tetragonal SnSiO4 in P-421m, no. 113, (100) facet, 9.1 Å film by HSE06@PBE -> ionization potential (IP) 8.75 eV
trigonal Si2GeSn in P3m1, no. 156, (11-20) facet, 4.1 Å film, hydrogen-capped by PW91 -> ionization potential (IP) 5.49 eV
Sn2SeTe in R-3m, (11-20) surface, 4.3 Å film by LAK -> ionization potential (IP) 4.78 eV
HfZrNi2Sn2 in R3m, (11-20) surface, 4.2 Å film by LDA -> ionization potential (IP) 4.39 eV
tetragonal TiGeO4 in I41/a, no. 88, (001) facet, 5.1 Å film by HSE06 -> ionization potential (IP) 8.61 eV
InSbSeSTe, 2D sheet by PBE+D3 (remark: doubtful) -> ionization potential (IP) 5.89 eV
MgGeN2 in P3m1, (11-20) surface, 9.7 Å film by PBE+D3 -> ionization potential (IP) 4.85 eV
ZnSe, slab model of the (110) surface, about 10 Å thick, with O for the outermost Se by HSE06@PBE -> ionization potential (IP) 5.92 eV
tetragonal In5PAs4 in I-4m2, no. 119, (100) facet, 8.6 Å film by r2SCAN -> ionization potential (IP) 5.18 eV
t-Te, (0001) facet, 11.9 Å film by PBE -> ionization potential (IP) 5.50 eV [experiment: Te (P3121): ionisation energy 4.9 eV (sum of gap and electron affinity)]
rhombohedral Sn2STe in R-3m, no. 166, (11-20) facet, 4.3 Å film by HSE06 -> ionization potential (IP) 5.13 eV
trigonal CdZnO2 in P3m1, no. 156, (11-20) facet, 16.8 Å film by PBEsol -> ionization potential (IP) 5.65 eV